Simulation summary

Task: estimate the r2SCAN+U result for perovskite cerium scandate.
Answer: crystal density 5.89 g cm⁻³ and signed distance to the hull of all other phases (positive above) -34 meV per atom

Q: What does PBE give for CsBiO2 (C2/c)?
A: The theoretical E_g is 2.4 eV.

Task: estimate the r2SCAN result for TaW₅B₂H (Amm2).
Answer: volume per atom 12 Å³/atom

Task: estimate the r2SCAN result for CsZn₂AlTe₄ (cesium zinc aluminum telluride) (Ama2).
Answer: crystal density 4.60 g cm⁻³ and atomisation energy per atom 2.77 eV/atom

Task: estimate the r2SCAN result for TiN2 (I4/mcm).
Answer: E_form -0.9 eV/atom

Q: What does the learned potential PET-MAD, at its own relaxed structure and not DFT's give for CaRh₂PtB₂ (calcium rhodium platinum boride) (Cmmm)?
A: The MLIP-relaxed volume is 13.35 Å³/atom, the MLIP formation energy is -0.691 eV/atom and the energy with respect to competing phases using a machine-learning interatomic potential is 26 meV per atom.

Task: estimate the r2SCAN result for Zr₃OsC (zirconium osmium carbide) (P4/mmm).
Answer: crystal density 9.24 g cm⁻³, atomisation energy per atom 7.18 eV/atom and electronic density of states at the Fermi level N(E_F) 0.75 per eV per atom

Q: What does r2SCAN give for Cr2S (Fm-3m)?
A: The crystal density is 4.75 g cm⁻³, the signed distance to the hull of all other phases (positive above) is 365 meV per atom, the atomisation energy per atom is 3.54 eV/atom and the electronic density of states at the Fermi level N(E_F) is 0.11 per eV per atom.

Task: estimate the r2SCAN result for LiSi₂B (P4₂/mnm).
Answer: magnetic moment per atom 0.0 Bohr magnetons per atom

Task: estimate the r2SCAN+rVV10 result for intermetallic LaPtAu (P6̄2m).
Answer: crystal density 13.20 g cm⁻³, signed distance to the hull of all other phases (positive above) 5 meV per atom, atomisation energy per atom 5.73 eV/atom and electronic density of states at the Fermi level N(E_F) 0.43 per eV per atom

Q: What does r2SCAN+rVV10 give for NaIn3As2Te2 (Pmc21)?
A: The E_form is -0.5 eV/atom.

Q: What does PBE give for CsRb (Fm-3m)?
A: The magnetic moment per atom is 0.0 Bohr magnetons per atom.